Computed values

## AuAg [R-3m]
LAK results
electronic density of states near the Fermi level (within about 0.2 eV): 0.264 states/eV per atom
mean magnitude of the group velocity on the Fermi surface: 14.23 10⁵ m/s

## CoNi [P4/nmm]
DFT (LDA) results
electronic density of states near the Fermi level (within about 0.2 eV): 1.302 states/eV per atom
degree of spin polarisation around E$_F$: -71.15 %
highest spin magnetic moment among all atomic sites: 1.575 Bohr magnetons
expt.: CoNi (Fm-3m): ordered moment 1.8 μB (for Co, neutron diffraction)

## Nb$_2$Mo$_2$CO$_3$ [P3m1]
DFT-PBEsol results
electronic density of states near the Fermi level (within about 0.2 eV): 0.522 states/eV per atom

## RuNiAl$_2$ [P4/mmm], biaxially strained by +1% in the (110) plane
DFT-PBE results
electronic density of states near the Fermi level (within about 0.2 eV): 0.353 states/eV per atom
mean magnitude of the group velocity on the Fermi surface: 5.283 10⁵ m/s

## NbWS$_4$ [P$\bar{6}$m2]
r2SCAN+D3(BJ)-ATM results
electronic density of states near the Fermi level (within about 0.2 eV): 0.425 states/eV per atom

## cubic BaFeO3 [Pm-3m]
DFT-r2SCAN results
electronic density of states near the Fermi level (within about 0.2 eV): 0.131 states/eV per atom
degree of spin polarisation around E$_F$: 71.12 %
highest spin magnetic moment among all atomic sites: 3.454 Bohr magnetons

## HfTi$_2$NbSi$_4$ [Pmmm], biaxially strained by +1.2% in the (001) plane
DFT-r2SCAN results
electronic density of states near the Fermi level (within about 0.2 eV): 0.542 states/eV per atom
E(ε) − E(0): 2.298 meV atom⁻¹
average in-plane stress (tensile positive): 1.971 GPa

## AuAgGa$_2$ [Fm$\bar{3}$m], under 6 GPa
DFT-PBE results
electronic density of states near the Fermi level (within about 0.2 eV): 0.375 states/eV per atom
mean magnitude of the group velocity on the Fermi surface: 11.26 10⁵ m/s

## HfSTe [P$\bar{6}$m2], lattice parameters set to ReSTe values
PBE+D3(BJ) results
electronic density of states near the Fermi level (within about 0.2 eV): 0.690 states/eV per atom

## ZrCrN$_2$ [P4/mmm], lattice parameters set to ZrTiN$_2$ values
DFT-r2SCAN results
electronic density of states near the Fermi level (within about 0.2 eV): 0.322 states/eV per atom
mean magnitude of the group velocity on the Fermi surface: 5.885 10⁵ m/s
degree of spin polarisation around E$_F$: 41.91 %
highest spin magnetic moment among all atomic sites: 3.111 Bohr magnetons

## Pd$_5$AlI$_2$, ultrathin sheet, ε$_{yy}$ = +1.5%, other strain components zero, y in-plane and ⊥ shortest lattice vector
DFT-PBE results
electronic density of states near the Fermi level (within about 0.2 eV): 0.332 states/eV per atom

## CSi3 [P-4m2]
DFT-PBE results
electronic density of states near the Fermi level (within about 0.2 eV): 0.110 states/eV per atom

## TaNb$_2$N$_3$ [Immm]
DFT-PBE results
electronic density of states near the Fermi level (within about 0.2 eV): 0.449 states/eV per atom

## NbWIr$_6$ [P$\bar{6}$m2], -2% uniaxial strain parallel to [0001]
revPBE results
electronic density of states near the Fermi level (within about 0.2 eV): 0.422 states/eV per atom

## titanium monosilicide [Cmmm], biaxially strained by +1% in the (010) plane
optB86b-vdW results
electronic density of states near the Fermi level (within about 0.2 eV): 0.546 states/eV per atom
mean magnitude of the group velocity on the Fermi surface: 4.394 10⁵ m/s
E(ε) − E(0): 1.303 meV atom⁻¹
average in-plane stress (tensile positive): 1.801 GPa

## iron diantimonide [Pnnm], biaxially strained by -2.25% in the (010) plane
DFT-PBE results
remark: doubtful
electronic density of states near the Fermi level (within about 0.2 eV): 0.366 states/eV per atom

## SnGe9 [Imm2]
AM05 results
electronic density of states near the Fermi level (within about 0.2 eV): 0.045 states/eV per atom

## Th$_2$BiN$_2$ [I4/mmm], under 4 GPa
DFT-r2SCAN results
electronic density of states near the Fermi level (within about 0.2 eV): 0.171 states/eV per atom

## SnGe [F-43m], +3% biaxial strain in the (001) plane, other dimensions held
RPBE results
electronic density of states near the Fermi level (within about 0.2 eV): 0.096 states/eV per atom
E(ε) − E(0): 15.15 meV atom⁻¹
average in-plane stress (tensile positive): 2.435 GPa

## MgCu2-type ZrW$_2$, -1.2% uniaxial strain parallel to [111]
DFT-PBEsol results
electronic density of states near the Fermi level (within about 0.2 eV): 0.457 states/eV per atom
E(ε) − E(0): 2.209 meV atom⁻¹
σ (uniaxial, tension positive): -3.138 GPa

## MgCoO$_2$ [P4/mmm]
SCAN results
electronic density of states near the Fermi level (within about 0.2 eV): 0.335 states/eV per atom
mean magnitude of the group velocity on the Fermi surface: 3.531 10⁵ m/s
degree of spin polarisation around E$_F$: -73.10 %
highest spin magnetic moment among all atomic sites: 1.139 Bohr magnetons

## Ca$_2$LaTaN$_4$ [I$\bar{4}$m2]
DFT-r2SCAN results
remark: doubtful
electronic density of states near the Fermi level (within about 0.2 eV): 0.021 states/eV per atom

## CoNi2AgAl4 [P4/mmm]
PW91 results
electronic density of states near the Fermi level (within about 0.2 eV): 0.498 states/eV per atom

## TiGe [R-3m]
rev-vdW-DF2 results
electronic density of states near the Fermi level (within about 0.2 eV): 0.976 states/eV per atom
mean magnitude of the group velocity on the Fermi surface: 3.721 10⁵ m/s

## Ba2ZrTe4 [I4/mmm], -0.8% biaxial strain in the (001) plane
DFT-PBE results
remark: doubtful
electronic density of states near the Fermi level (within about 0.2 eV): 0.109 states/eV per atom

## CuSnO$_2$ [P4mm]
DFT (LDA) results
electronic density of states near the Fermi level (within about 0.2 eV): 0.399 states/eV per atom
mean magnitude of the group velocity on the Fermi surface: 3.481 10⁵ m/s

## cubic lanthanum ferrite, under 5 GPa
DFT-PBE results
electronic density of states near the Fermi level (within about 0.2 eV): 0.496 states/eV per atom
degree of spin polarisation around E$_F$: -63.65 %

## Pd$_3$Ni$_3$GeSi$_2$ [P$\bar{6}$]
WC results
electronic density of states near the Fermi level (within about 0.2 eV): 0.269 states/eV per atom

## BaHfPt$_2$ [Amm2]
vdW-DF-C09 results
remark: doubtful: it relaxed to a cell whose proportions differ from the given one's by over 8%
electronic density of states near the Fermi level (within about 0.2 eV): 0.694 states/eV per atom
mean magnitude of the group velocity on the Fermi surface: 3.480 10⁵ m/s

## ordered Zr$_{0.25}$Ti$_{0.75}$N [R$\bar{3}$m]
SCAN results
electronic density of states near the Fermi level (within about 0.2 eV): 0.395 states/eV per atom

## Pt2Mo-type VNi$_2$ [Immm]
WC results
electronic density of states near the Fermi level (within about 0.2 eV): 0.848 states/eV per atom
mean magnitude of the group velocity on the Fermi surface: 3.514 10⁵ m/s

## TaW4Nb3 [Cmmm], +6.75% shear strain between [001] and [010]
rSCAN results
electronic density of states near the Fermi level (within about 0.2 eV): 0.677 states/eV per atom